| formula | symmetry | method | mean atomic volume [A^3/atom] |
|---|---|---|---|
| Re₃Mo₄W₄Si₂₂ | C2/m | DFT-r2SCAN | 13 |